First-principles data

At the LDA on rescaled PBEsol geometries level, the solute Co on the (111) surface of Pt (space group Fm-3m) (unreconstructed, with the B step (close-packed, with a triangular microfacet), on the vicinal (332) surface with terraces 12.8 Å wide, one Co per 8.3 Å of step, with Co in place of a top-layer Pt atom in the terrace's middle) shows a local magnetic moment on Co of 1.9 Bohr magnetons.
At the PBEsol on r2SCAN geometries level, substitutional Co on the Rh site in Al1 Rh1 (space group Pm3̄m, #221) shows a local magnetic moment on Co of 0 Bohr magnetons.
According to PBEsol, the Co impurity on the (0001) surface of Ru (space group P6₃/mmc, #194) (unreconstructed vicinal (011̄9) surface with alternating A and B steps, mean terrace width 10.5 Å, Co substituting for an edge Ru atom of the close-packed B step (triangular microfacet), one Co per 8.1 Å of step length) has a local magnetic moment on Co of 1.3 Bohr magnetons.
According to r2SCAN, the substitutional Co-P pair (both on Cu sites) in Cu (space group Fm3̄m, #225) (108-site supercell, pair separation 3.59 Å, lattice-site separation 3.57 Å, 4 common host neighbors) (remark: a lower filling of the d orbitals may be missing) has a local magnetic moment on Co of 1.89 Bohr magnetons and a local magnetic moment on P of 0.00 Bohr magnetons.